DFT results

HgRhSi2 in P4/nmm, #129 was studied in r²SCAN+SOC, where its formation energy equals -0.1 eV per atom.
Within SevenNet-l3i5 (machine-learned potential), VPt2Al4 in R-3m, #166 (uniaxial strain ε = +2% along [1-100]) (remark: not the ground state) is found to have a volume of 16 Å3/atom.
Within r²SCAN, V3SnO8 in P2, #3 (+1.5% equibiaxial strain in (100)) is found to have a volume of 10 Å3/atom.
An atomically thin sheet of B2NSb (+0.75% in-plane biaxial strain) was studied in PBEsol, where its ionisation energy equals 4.5 eV.
In2BiS4 in Imma (+1.5% uniaxial strain along [010]) was studied in PBEsol (remark: doubtful: the average over energy may be far from the value at the Fermi level itself, and can even change the other way), where its DOS near EF (about ±0.4 eV) equals 0.256 states/eV per atom.
Within PBEsol, silicon mononitride in Pnnm, #58 (under an applied pressure of 8 GPa) is found to have a calculated electronic band gap of 1.5 eV.
AgInZnGeTe4 in I-4 was studied in PET-OMAD-S (machine-learned potential), where its volume equals 33 Å3/atom.
Within HSE06, PrCuAl3 in I4mm, #107 (cell parameters taken from PrAgAl3) is found to have a DOS near EF (about ±0.2 eV) of 0.251 states/eV per atom, a spin polarisation in the vicinity of the Fermi level of -3.17 % and a maximum spin magnetic moment on a single atom of 2.035 μB.
UWB4 in Cmmm, #65 (+1% equibiaxial strain in (001)) was studied in HSE06 (remark: doubtful), where its maximum spin magnetic moment on a single atom equals 1.673 μB, its strain energy equals 3.424 meV/atom and its average of the two in-plane principal stresses (tension taken as positive) equals 4.947 GPa.
Ag2Cu7 in P-31m was studied in r²SCAN, where its formation energy equals 0.1 eV per atom.
Within r²SCAN, V2Ta4C3N3 in P3m1, #156 is found to have a DOS near EF (about ±0.4 eV) of 0.563 states/eV per atom, a shear modulus (VRH average) of 181.4 GPa, a Young's modulus (Voigt–Reuss–Hill average) of 457.8 GPa, an elastic modulus C11 of 570.9 GPa, an elastic modulus C12 of 204.8 GPa and an elastic modulus C13 of 133.5 GPa.
TiPtPb in F-43m, #216 was studied in r²SCAN, where its calculated electronic band gap equals 0.9 eV.